Computed values

PET-OMat-S (machine-learned potential) gives trigonal Ga₆Al₁₂P₃Si₂As₁₃ (P31m, #157) (middle pair) an interaction energy of the pair (negative for attraction) of 0.088 eV.